formula & space group & functional & magnetic moment [μ_B/atom] \\
\hline
MoBeSe2S & P3m1 & HSE06+D3 & 0.0 \\